{"formula": "tetragonal Ge2LaNiRu(100) surface", "sg": "I-4m2", "case": "10.2 Å slab", "xc": "r²SCAN", "work function φ [eV]": 3.7}
{"formula": "tetragonal AgIn4Rh5(101) surface", "sg": "P4/mmm", "case": "6.2 Å slab", "xc": "r²SCAN", "work function φ [eV]": 4.0}